{"compound": "orthorhombic Ti₆TaIn₅ (0 1 0) surface", "space_group": "Cmmm", "system": "19.7 Å thick film", "method": "r2SCAN+D3(BJ)", "γ_surf [J m-2]": 1.7}
{"compound": "PdPt3S4", "space_group": "P42/m", "system": "neutral Pd-on-S antisite, 32-atom cell, from the pure elements", "method": "HSE06", "remark": "doubtful: it includes the strain energy of another functional's geometry", "formation energy E_f [eV]": 2.9}
{"compound": "WTiMo2Te8", "space_group": "P-6m2", "method": "BEEF-vdW", "N(E) within ~0.4 eV of EF [states/eV per atom]": 0.324}
{"compound": "trigonal CoAg", "space_group": "P3̄m1", "system": "Cd on the Ag site (CdAg) (site 3 of 3), x_Cd = 16.7%", "method": "PBEsol+DMFT", "highest long-lived on-site d-electron moment in the paramagnetic (PM) phase [Bohr magnetons]": 1.515, "max. instantaneous d moment [Bohr magnetons]": 1.829}